| compound | symmetry | system | method | remark | result |
|---|---|---|---|---|---|
| W₂VNb | P2/m, no. 10 | - | SevenNet-l3i5 (machine-learned potential) | without LO-TO splitting | top optical phonon 219 cm⁻¹ |
| PdPtSe2S2 | - | sheet, +2.25% uniaxial strain along a shortest lattice vector | optB88-vdW | without LO-TO splitting | top optical phonon 395 cm⁻¹ |
| MgAl2ZrO6 | P4/mmm | - | MACE-MPA-0 (machine-learned potential) | - | bulk modulus 192 GPa |
| chromous oxide | P4₂/mmc, no. 131 | +1.6% equibiaxial strain in (001) | r²SCAN | - | volume 11.8 Å³ per atom |